DFT results

Within PBEsol on HSE06 geometries, interstitial H (charge -1; 4.5 Å into the amorphous SiO2 from the interface; nearest its centre are H at 0.0 Å, Si at 1.5 Å and O at 2.3 Å) in a stack of SiO$_{2}$ on (001) silicon (model 3) (remark: atoms' shifts narrowly missed their lab check; one small model of the interface) is found to have a change in initial-state Si 2p binding energy caused by the defect at one atom 1.5 Å from its centre of -1.77 eV, a defect-induced ΔE$_{B}$(O 1s) (initial state, averaged over 2 atoms 2.3 Å from the defect center) of -2.22 eV, a defect-induced initial-state O 1s binding-energy shift for one atom 2.8 Å from the defect center (lower-valued of 2 site types at that distance) of -1.57 eV, a defect-induced initial-state O 1s binding-energy shift for one atom 2.8 Å from the defect center (higher-valued of 2 site types at that distance) of -1.40 eV, a change in initial-state Si 2p binding energy caused by the defect at one atom 2.9 Å from its centre of -1.23 eV and a change in initial-state O 1s binding energy caused by the defect at one atom 3.0 Å from its centre of -0.73 eV.